Within DFT (PBEsol), neutral antisite Ti on the Sr sublattice in tetragonal SrTiO$_{3}$ (I4/mcm, no. 140) (40-atom cell) (remark: doubtful: the moment doesn't fit the electron count, so bands are partly filled on this k-mesh) is found to have a net spin moment of the cell of 0.554 μB and a largest spin moment on one atom of 0.600 μB.
Within r2SCAN meta-GGA, a neutral Se-on-Mo antisite (site 2 of 3) in WMo3Se8 (Pmm2) (24-atom cell) (remark: doubtful: the moment doesn't fit the electron count, so bands are partly filled on this k-mesh) is found to have a net spin moment of the cell of 0.635 μB and a largest spin moment on one atom of 0.395 μB.
Within LDA+U, Bi2 Cl1 O7 V2 (P1, no. 1) (far pair) is found to have a net spin moment of the cell of 2 μB and a largest spin moment on one atom of 0.982 μB.
Sr-site La (site 2 of 2) in Hf1 O9 Sr3 Ti2 (P4/mmm, no. 123) (1 in 6) was studied in DFT (PBE) (remark: doubtful: the moment doesn't fit the electron count, so bands are partly filled on this k-mesh), where its net spin moment of the cell equals 0.684 μB and its largest spin moment on one atom equals 0.149 μB.